Simulation summary

Q: What does r²SCAN give for the calcium vanadium oxide CaVO$_2$ [#166]?
A: The asymptotic Curie temperature is -808 K.

Q: What does r²SCAN give for the rubidium gadolinium fluoride RbGd$_2$F$_7$ [#65]?
A: The asymptotic Curie temperature is -1.4 K.

Task: estimate the r²SCAN result for the rubidium gadolinium copper sulfide Rb$_2$Gd$_4$Cu$_4$S$_9$ [#12].
Answer: asymptotic Curie temperature -16 K

Q: What does r²SCAN give for the calcium ruthenium nitride Ca$_8$Ru$_3$N$_8$ [#12]?
A: The asymptotic Curie temperature is -86 K.